{"formula": "SnS", "sg": "P212121", "case": "(010) surface, 14.8 Å film", "experiment": "SnS (Pnma): ionisation energy = 4.71 eV (single crystal, 300 K, XPS)", "xc": "HISS", "ionisation energy [eV]": 5.51}
{"formula": "Ba3Sr5Ca2Zn2", "sg": "Imm2", "xc": "HSE", "density of states N(E) averaged over approximately EF ± 0.4 eV [states/eV per atom]": 0.972, "formation energy referenced to the P4/mmm phases of Ba4CaZn and Sr4CaZn [meV per atom]": -5.561}